At the r2SCAN meta-GGA level, Pt3InB (R-3m) shows a calculated E_g (with SOC) of 0.00 eV.